| formula | space group | system | functional | remark | result |
|---|---|---|---|---|---|
| O vacancy near the interface of Al2O3 on cation-terminated In0.5Ga0.5As(001) | - | 4.5 Å into the amorphous Al2O3 from interface 2, the lower cation-terminated (001) face of In0.5Ga0.5As against Al2O3, at a site bonded to 3 Al | HSE06 hybrid DFT | one site in one model; shallow levels aren't counted; a lower structure may be missing | sole stable charge state within the In0.5Ga0.5As band gap 2 e |
| wurtzite GaN with In on 33.3% of the cation sites | - | (0001) film at +2% biaxial strain, one quasi-random Ga32In16N48 cell, single domain | DFT (PBEsol) | the same calculation in r2SCAN+rVV10 missed its lab check | d33,eff of a clamped film along the film normal 4.31 pm/V |
| sinoite (disilicon dinitride oxide) | - | fluorine incorporated on the nitrogen sublattice | DD-RSH-CAM | - | nearest-neighbor F-Si distance (charge state +2) 1.74 Å; magnitude of the F displacement from its lattice site for defect charge +2 0.30 Å; nearest-neighbor F-Si distance (charge state 0) 1.57 Å; magnitude of the F displacement from its lattice site for defect charge 0 1.47 Å; nearest-neighbor F-Si distance (charge state -1) 1.73 Å; magnitude of the F displacement from its lattice site for defect charge -1 1.70 Å |
| Al3Zr | I4/mmm | Mg on Al's site, the 4e Al site, D023 structure | r2SCAN meta-GGA | not checked against measurements | E_f − E_f,min for Mg sites, Al-rich limit bounded by zero native defect formation energy 1.19 eV; E_f − E_f,min for Mg sites, Zr-rich limit bounded by zero native defect formation energy 0.03 eV; formation energy relative to the most stable Mg site, at the midpoint of the chemical potential range 0.03 eV |